Simulation summary

* clean Co(0001), surface Co atom (bonded to 9 Co, and to N of the adsorbate; 0.1 Å above the adsorbate-free surface's top heavy atom; one of 3 alike) beside the adsorbed product of the step Ti(NMe2)4 → Ti(NMe2)3* + NMe2*, 1.19 nm⁻² coverage: PBEsol ΔSCF on r2SCAN+rVV10 geometries (remark: its lab check passed, but had no case like this; the product may have lower forms; about the mean of a spin-split line) Co 2p3/2 BE shift from the substrate signal -0.09 eV
* CoSi2(111) (bare, Si-Co-Si termination), Co atom (bonded to 4 C and Co) of intact adsorbed Co2(CO)8, 0.91 nm⁻² coverage: r2SCAN ΔSCF on r2SCAN+rVV10 geometries (remark: not checked against measurements; at best metastable, as a reacted form is lower; a charge-transfer final state, so the main line may lie higher; less sure for a transition metal in a compound) Co 2p3/2 binding energy shift with respect to Co bound to 5 C and another Co in gaseous Co2(CO)8 (adsorbate-free surface's work function added) -1.59 eV, Co 2p3/2 binding-energy shift due to final-state screening (relative to Co with bonds to 5 C and Co in Co2(CO)8 vapour, after adding the adsorbate-free surface's work function) -2.09 eV
* clean TiN(100) surface, Co atom (in C6H5CoO; bonded to 6 C, and to Ti of the surface) of the adsorbed product of the step CoCp(CO)2 → Co(C5H5)(CO)* + CO*, 0.86 nm⁻² coverage: RPBE ΔSCF on r2SCAN+rVV10 geometries (remark: not checked against measurements; the product may have lower forms; less sure for a transition metal in a compound) core-level Co 2p3/2 binding-energy shift (relative to Co bonded to 7 C in gaseous CoCp(CO)2, after adding the adsorbate-free surface's work function) -4.96 eV
* pristine p(2×2)-reconstructed Ge(100) with buckled dimers, Co atom (bonded to 7 C, and to Ge of the surface) of intact adsorbed CoCp(CO)2, 0.78 nm⁻² coverage: r2SCAN ΔSCF on r2SCAN+rVV10 geometries (remark: not checked against measurements; less sure, as electrons probably drifted into a level that the hole pulls down; less sure for a transition metal in a compound) Co 2p3/2 core-electron binding-energy shift compared with Co bonded to 7 C in isolated gas-phase CoCp(CO)2 -0.39 eV, final-state (screening) part of the Co 2p3/2 shift (relative to Co bonded to 7 C in gaseous CoCp(CO)2) -2.46 eV